Simulation summary

amorphous SiO2 with 4.1 OH per nm², reaction O-H* + MoCl5 → O-MoCl4* + HCl at a full inhibitor layer of pinacolborane (bound by HBpin + H* → BC6H12O2* + H2; 2.8 per nm²), 1.45 nm² cell
functional: r2SCAN+rVV10
remark: one patch of a glass that a learned potential made; the reference layer relaxed to a lower form; the slab has a lower form
r‡(H–Cl) for the reacting atoms: 1.38 Å
r‡(Mo–O) for the reacting atoms: 2.02 Å
r‡(O–H) for the reacting atoms: 1.49 Å
r‡(Mo–Cl) for the reacting atoms: 2.68 Å

amorphous Al2O3 with 7.2 OH per nm², reaction O-H* + WCl5 → O-WCl4* + HCl at a full inhibitor layer of acetylacetone (enol) (bound by Hacac + OH* → C5H7O2* + H2O; 3.6 per nm²), less one molecule per cell,, 1.11 nm² cell
functional: r2SCAN+rVV10
remark: one patch of a glass that a learned potential made; the slab has a lower form
r‡(H–Cl) for the reacting atoms: 1.60 Å
r‡(W–O) for the reacting atoms: 1.79 Å
r‡(O–H) for the reacting atoms: 1.16 Å
r‡(W–Cl) for the reacting atoms: 3.06 Å